First-principles data

HSE06-D3(BJ)//r2SCAN+rVV10 gives the reaction C-H* + RuO4 → C-(RuO4·H)* at a full inhibitor layer of octylphosphonic acid (bound by OctPO3H2 + OH* → PC8H18O3* + H2O; 0.7 per nm²) on amorphous SiO2 with a methylated surface, used as a model of SiOCH, having 2.8 Si-CH3 and 1.4 OH per square nanometer (lateral cell area: 1.45 nm²) (remark: not checked against measurements; an unconfirmed saddle; one patch of a glass that a learned potential made; the slab may have a lower form) an energy of the transition state with respect to the separated reactants of 0.65 eV, an activation barrier relative to the adsorbed state of 1.15 eV and an ETS(inhibited) − ETS(uninhibited), each at its best site of 0.05 eV.
r2SCAN+rVV10 gives the reaction Hf(OtBu)4 → C16H35HfO4* + H* (by C-H scission; Hf(OtBu)4 = tetrakis(tert-butoxo)hafnium) at a full inhibitor layer of bis(dimethylamino)dimethylsilane (bound by SiMe2(NMe2)2 → SiC6H17N2* + ½ H2; 1.9 per nm²) on bare Ru(0001) surface (lateral cell area: 1.57 nm²) (remark: not checked against measurements; the inhibitors move aside, over an unknown barrier) an energy of the transition state with respect to the separated reactants of 1.14 eV, an activation barrier relative to the adsorbed state of 2.07 eV, an ETS(inhibited) − ETS(uninhibited), each at its best site of 3.45 eV and an E(adsorbed products) − E(separated reactants) of -0.19 eV.
rev-vdW-DF2//r2SCAN+rVV10 gives the reaction N-H* + Ru(EtCp)2 → N-Ru(EtCp)* + EtCpH (Ru(EtCp)2 = bis(ethylcyclopentadienyl)ruthenium) at a full inhibitor layer of benzoic acid (bound by PhCOOH + NH2* → C7H5O2* + NH3; 4.3 per nm²) on non-crystalline Si3N4 with 4.3 surface NH2 and 4.3 surface NH per square nanometer (lateral cell area: 1.16 nm²) (remark: not checked against measurements; from a constrained structure, not a true saddle; its edge-sharing tetrahedra may be unusually reactive; one patch of a glass that a learned potential made; the slab has a lower form) an energy of the transition state with respect to the separated reactants of 9.40 eV, an activation barrier relative to the adsorbed state of 10.04 eV and an ETS(inhibited) − ETS(uninhibited), each at its best site of 7.78 eV.
r2SCAN+rVV10 predicts that the reaction [CH3O3S]* + MoCl5 → Cl* + [CH3O3S]MoCl4 at a full inhibitor layer of methanesulfonic acid (bound by MeSO3H + OH* → CH3SO3* + H2O; 3.6 per nm²) on amorphous Al2O3 with 7.2 OH per nm² (1.11 nm² cell) (remark: not checked against measurements; from a constrained structure, not a true saddle; one patch of a glass that a learned potential made; the slab has a lower form; the true top may be higher) has an energy of the transition state with respect to the separated reactants of 0.18 eV and an activation barrier relative to the adsorbed state of 1.33 eV.
r2SCAN+rVV10 predicts that the reaction Hf(NMe2)4 → C8H23HfN4* + H* (by C-H scission; Hf(NMe2)4 = tetrakis(dimethylamido)hafnium) at a full inhibitor layer of methanesulfonic acid (bound by MeSO3H → CH3SO3* + ½ H2; 6.1 per nm²) on bare W(110) (1.48 nm² cell) (remark: not checked against measurements; an inhibitor lifts off the surface, over an unknown barrier; an unconfirmed saddle; includes a rearrangement of the surface; the inhibitors move aside, over an unknown barrier) has an energy of the transition state with respect to the separated reactants of 0.63 eV, an activation barrier relative to the adsorbed state of 1.42 eV and an ETS(inhibited) − ETS(uninhibited), each at its best site of 4.25 eV.